Simulation summary

formula	symmetry	theory	remark	net moment [μB/atom]
NaMo₆Se₈	P1, #1	r2SCANh	-	0.00
TiAl₃₁Bi₁₆Sb₁₆	C2, #5	HSEsol	the magnetic order is undecided	0.02
Cu₈Be₁₅Ga₈AlTe₃₂	P4̄, #81	HSEsol	-	0.00
Sr₂CrWO₆	C2/m, #12	r2SCANh	the magnetic order is undecided	0.20
Ag2ZnSiSe4	I-4	r2SCAN+rVV10	-	0.00
SrGe₇N₁₀	Pc, #7	r2SCAN+rVV10	-	0.00
Pt₃Bi₄Te₂	P31m, #157	GGA-PBEsol	-	0.00
keithconnite (Pd₂₀Te₇)	-	r²SCAN	-	0.00
Cu₃SiS₄	Pmn2₁, #31	HSE	-	0.12
HgIn6Te4	P-1	r2SCAN+rVV10	-	0.00
monoclinic cerium tantalate	-	r²SCAN	the magnetic order is undecided	0.17
Ga4GeAs2S	I-42m	r2SCAN+rVV10	-	0.00
Lu₁₇Al₆TaO₃₆	P1, #1	r²SCAN	the magnetic order is undecided	0.03
Ag₁₆In₈Al₈TeSe₃₁	P1, #1	HSEsol	-	0.00
Ti₄WIr₃	I4/mmm, #139	r²SCAN	-	0.00
Sr2Bi2Se5	Pnma	r2SCAN+rVV10	-	0.00
Mo₈O₁₅	Pmm2, #25	r2SCAN+U	the magnetic order is undecided	0.70
Na₂CuTaSe₄	C2/c, #15	r²SCAN	-	0.00
Pb₂TeO₅	C2/c, #15	r2SCAN+rVV10	-	0.00
LiZn2AlSe4	I-42m	r2SCAN+rVV10	-	0.00
KInTe₂	I4/mcm, #140	r2SCANh	-	0.00
cubic Laves phase LaRu₂	-	r²SCAN	the magnetic order is undecided	0.00
FeNiCuGe₂	Pmma, #51	r²SCAN	-	0.00
Ir₂Pd₃	R3̄m, #166	r²SCAN	-	0.00